Calculated properties

MgVBr4 (P2/m); vdW-DF-cx; magnetization M 0.50 μB per atom